{"compound": "WMo2S6", "space_group": "P3m1", "method": "r²SCAN", "powder d_eff [pm/V]": 4.45, "d_max for E(2ω) ∥ E(ω) [pm/V]": 6.49, "Miller coefficient [pm/V]": 0.005}
{"compound": "NaH₄PO₈S", "space_group": "P2₁, no. 4", "method": "r²SCAN", "powder d_eff [pm/V]": 0.44, "d_max for E(2ω) ∥ E(ω) [pm/V]": 0.72, "Miller coefficient [pm/V]": 0.209}
{"compound": "C8H4O4Sn", "space_group": "C2", "method": "r²SCAN", "powder d_eff [pm/V]": 2.39, "d_max for E(2ω) ∥ E(ω) [pm/V]": 3.99, "Miller coefficient [pm/V]": 0.183}
{"compound": "Ba₄GeSiS₈", "space_group": "Pmc2₁, no. 26", "method": "r²SCAN", "powder d_eff [pm/V]": 0.71, "d_max for E(2ω) ∥ E(ω) [pm/V]": 1.07, "Miller coefficient [pm/V]": 0.012}
{"compound": "Y3Ga5ZrO14", "space_group": "P321", "method": "r²SCAN", "powder d_eff [pm/V]": 1.33, "d_max for E(2ω) ∥ E(ω) [pm/V]": 1.93, "Miller coefficient [pm/V]": 0.060}
{"compound": "chalcopyrite lithium indium diselenide", "method": "r²SCAN", "powder d_eff [pm/V]": 16.8, "d_max for E(2ω) ∥ E(ω) [pm/V]": 23.0, "Miller coefficient [pm/V]": 0.202}
{"compound": "Al3O3(PO4)", "space_group": "R3m", "method": "r²SCAN", "powder d_eff [pm/V]": 0.48, "d_max for E(2ω) ∥ E(ω) [pm/V]": 0.82, "Miller coefficient [pm/V]": 0.086}
{"compound": "RbIO₂F₂ (rubidium difluoroiodate)", "space_group": "Pca2₁, no. 29", "method": "r²SCAN", "powder d_eff [pm/V]": 2.38, "d_max for E(2ω) ∥ E(ω) [pm/V]": 5.21, "Miller coefficient [pm/V]": 0.631}